DFT results

germanium (space group Fd-3m) substitutionally doped with aluminum to 3.4×10²⁰ atoms/cm³ (0.781 atomic percent), periodic dopants in charge state q = 0, undoped lattice parameters from r2SCAN, w/o SOC, CB edge taken as Ec(L)
functional: r2SCAN meta-GGA
remark: not checked against measurements
band velocity relative to the undoped band's (corrected for the array's band folding, at the Fermi surface): 0.99
spectral weight kept by the unfolded band (at the Fermi surface): 97 %
share of the band on Al (at the Fermi surface): 0.9 %
share of the band on the replaced atom before doping (at the Fermi surface): 0.8 %

C-substituted Si3Ge (P-4m2, 4.17% of the Si sublattice, dopant concentration 1.5×10²¹ cm⁻³), ordered alloy, periodic array of neutral dopants, site beside 4 Si, at the undoped r2SCAN lattice, site symmetry -42m, no spin-orbit coupling
functional: r2SCAN meta-GGA
remark: not checked against measurements; another form is close in energy, and other methods may prefer it
band velocity relative to the undoped band's (corrected for the array's band folding, conduction band, at the level that one electron per dopant would reach): 0.95
spectral weight kept by the unfolded band (conduction band, at the level that one electron per dopant would reach): 91 %
share of the band on C (conduction band, at the level that one electron per dopant would reach): 2.0 %
share of the band on the replaced atom before doping (conduction band, at the level that one electron per dopant would reach): 2.1 %

P-4m2 Si3Ge with 7.5×10²⁰ Sn atoms/cm³ occupying 6.25% of the Ge positions, ordered alloy, neutral dopants in a periodic supercell, undoped r2SCAN lattice parameters, without SOC
functional: HSE06 on r2SCAN geometries
remark: not checked against measurements
band velocity relative to the undoped band's (corrected for the array's band folding, conduction band, at the level that one electron per dopant would reach): 1
spectral weight kept by the unfolded band (conduction band, at the level that one electron per dopant would reach): 99 %
share of the band on Sn (conduction band, at the level that one electron per dopant would reach): 1.8 %
share of the band on the replaced atom before doping (conduction band, at the level that one electron per dopant would reach): 1.7 %

silicon (space group Fd-3m) substitutionally doped with arsenic to 7.7×10²⁰ atoms/cm³ (1.56 atomic percent), regularly spaced neutral dopants, constrained to the pristine r2SCAN cell, no SO coupling
functional: r2SCAN meta-GGA
remark: not checked against measurements
band velocity relative to the undoped band's (corrected for the array's band folding, at the Fermi surface): 0.98
spectral weight kept by the unfolded band (at the Fermi surface): 82 %
share of the band on As (at the Fermi surface): 5.7 %
share of the band on the replaced atom before doping (at the Fermi surface): 1.6 %

InAs (F-43m) at a substitutional Mg doping level of 6.6×10²⁰ cm⁻³ (In-site dopant fraction x = 3.7%), periodically repeated neutral impurity, at the pure host's r2SCAN+rVV10 lattice constants, SOC not included
functional: HSE06 on r2SCAN geometries
remark: not checked against measurements
band velocity relative to the undoped band's (corrected for the array's band folding, at the Fermi surface): 0.98
spectral weight kept by the unfolded band (at the Fermi surface): 99 %
share of the band on Mg (at the Fermi surface): 0.4 %
share of the band on the replaced atom before doping (at the Fermi surface): 1.0 %

2H-WSe2 (P63/mmc) substitutionally doped with vanadium to 5.0×10²⁰ cm⁻³ (3.12% of the tungsten sites), bulk layered host at its undoped r2SCAN+rVV10 lattice constants, regularly spaced neutral dopants, without spin-orbit effects
functional: LAK on r2SCAN+rVV10 geometries
remark: not checked against measurements
band velocity relative to the undoped band's (corrected for the array's band folding, at the Fermi surface): 0.94
spectral weight kept by the unfolded band (at the Fermi surface): 76 %
share of the band on V (at the Fermi surface): 13 %
share of the band on the replaced atom before doping (at the Fermi surface): 2.3 %

GaAs (F-43m) at a substitutional Cd doping level of 6.9×10²⁰ cm⁻³ (Ga-site dopant fraction x = 3.12%), regularly spaced neutral dopants, constrained to the pristine r2SCAN cell, no SO coupling
functional: r2SCAN meta-GGA
remark: not checked against measurements
band velocity relative to the undoped band's (corrected for the array's band folding, at the Fermi surface): 0.98
spectral weight kept by the unfolded band (at the Fermi surface): 86 %
share of the band on Cd (at the Fermi surface): 3.8 %
share of the band on the replaced atom before doping (at the Fermi surface): 0.9 %

SnO2 (P42/mnm) at a substitutional W doping level of 8.6×10²⁰/cm³ (3.12% of Sn positions), regularly spaced neutral dopants, constrained to the pristine r2SCAN cell, no SO coupling
functional: TASK on r2SCAN geometries
remark: not checked against measurements; dopant states pin the Fermi level, so the carrier count is an estimate
band velocity relative to the undoped band's (corrected for the array's band folding, conduction band, at the level that one electron per dopant would reach): 0.97
spectral weight kept by the unfolded band (conduction band, at the level that one electron per dopant would reach): 97 %
share of the band on W (conduction band, at the level that one electron per dopant would reach): 0.7 %
share of the band on the replaced atom before doping (conduction band, at the level that one electron per dopant would reach): 1.7 %